DFT results

| formula | space group | case | theory | computed bandgap [eV] |
|---|---|---|---|---|
| Ga2YB3N6 | P3m1 | - | WC | 0.87 |
| MoWTe4 | - | freestanding sheet | revPBE | 1.07 |